First-principles data

[HSE12s] kotulskite (palladium monotelluride) in P6₃/mmc, No. 194, (11-20) surface, 10.4 Å film: density of electronic states g(E) within roughly 0.2 eV on either side of the Fermi level = 0.441 states/eV per atom